Simulation summary

Q: What does r2SCAN give for intermetallic Pd2Al3 (No. 164) (D513 structure, in tension along [0001], other stresses relaxed)?
A: The strain energy at 1% tensile strain is 1.2 meV atom⁻¹, the strain energy at 2.5% tensile strain is 6.9 meV atom⁻¹, the strain energy at 5% tensile strain is 25.4 meV atom⁻¹, the strain energy at 7.5% tensile strain is 51.6 meV atom⁻¹, the strain energy at 10% tensile strain is 83.1 meV atom⁻¹ and the strain energy at 12.5% tensile strain is 118.1 meV atom⁻¹.

Task: estimate the PBE0-D3(BJ) result for the gas-phase reaction Ta(N(CH3)2)5 → TaH(N(CH3)2)4 + CH3NCH2 (remark: the same calculation in ωB97M-V missed its lab check on main-group barriers; the saddle lies below the separated products).
Answer: activation enthalpy ΔH‡ at 298 K, one step 160.6 kJ/mol and entropy change on activation at 298 K and 1 bar, one step 3 J/(mol K)

Task: estimate the HSE06-D3(BJ)//r2SCAN+rVV10 result for the reaction [C4H11O2Si]* + Ru(tmm)(CO)3 → [C4H11O2Si]Ru(tmm)(CO)2* + CO (Ru(tmm)(CO)3 = tricarbonyl(trimethylenemethane)ruthenium) at a full inhibitor layer of butyltrihydroxysilane (bound by Si(nBu)(OH)3 + H* → SiC4H11O2* + H2O; 2.8 per nm²) on amorphous SiO2 surface bearing 4.1 OH groups per nm² (simulation cell cross-section 1.45 nm²) (remark: not checked against measurements; one patch of a glass that a learned potential made; the separated products may be too high; the slab has a lower form).
Answer: overall energy change of reaction from isolated reactants to isolated products 0.91 eV

Q: What does CCSD(T)//ωB97X-D3(BJ) give for the gas-phase dissociation SiF2(OH) → SiF(OH) + F (remark: not checked against measurements)?
A: The ΔE_diss(0 K) is 4.51 eV.

Q: What does r2SCAN+rVV10 give for tetragonal P42/nmc ZrO2 with Gd substituting 12.5% of the cation sites and charge-compensating vacancies on 3.12% of the O sites (stress-free, Zr28Gd4O62 SQS supercell, one configuration) (remark: this method missed its lab check; a more distorted form of the stress-free polar phase is lower)?
A: The energy above the polar orthorhombic phase (Pca2_1) is -54.9 meV per formula unit.

Task: estimate the PBE0-D3(BJ)/SMD//B3LYP-D4 with 12 explicit outer waters result for the aqueous half-reaction [RuO(H2O)5]²⁺ + H⁺ + e⁻ ⇌ [Ru(OH)(H2O)5]²⁺ (remark: the method's mean absolute error on like measurements is 0.19 V).
Answer: E°_red (vs. SHE) 1.08 V

Q: What does HSE06 on r2SCAN geometries give for an In atom (bonded to 6 O; 2.57 Å from the defect) at interstitial H (charge +1; as a hydroxyl; nearest metals In at 2.6 Å, In at 2.6 Å, Zn at 2.8 Å, Ga at 3.0 Å and Ga at 3.0 Å) in InGaZnO4 (amorphous, low density, 5.53 g/cm³) (remark: such values missed their lab check, which had only other elements; a learned potential made the glass)?
A: The QCC C_Q for In-115 is -113 MHz.

Task: estimate the HSE06 ΔSCF on r2SCAN geometries result for an oxygen divacancy (V_O–V_O) in monoclinic Ga2O3 (charge 0, on the O site with 3 Ga at 1.84 to 1.94 Å, atom: O with 4 Ga at 1.93 to 2.07 Å, 3.0 Å from the defect) (remark: such values missed their lab check).
Answer: O 1s BE shift referenced to the same crystallographic site in the pristine host -0.39 eV and O 1s core-level binding energy shift relative to the average over O sites in the perfect crystal -0.29 eV